{"formula": "Pt(111) coating on YOF(0001)", "xc": "r2SCAN+rVV10 with HSE06 band edges", "Schottky barrier to the conduction band [eV]": 4.33}